TiSi2C2Sn (P3m1, trigonal), at 4 GPa
functional: MACE-MPA-0 (machine-learned potential)
mean atomic volume: 13.6 Å3/atom

GaBiO3 (R3c, rhombohedral), (0001)-plane biaxial strain: -1.5%
functional: GGA-PBEsol
mean atomic volume: 11.8 Å3/atom

NbTaP2 (P-6m2, hexagonal)
functional: PET-MAD-S 1.6 (machine-learned potential)
mean atomic volume: 15.8 Å3/atom

YInAlN3 (P3m1)
functional: GGA-PBEsol
mean atomic volume: 11.7 Å3/atom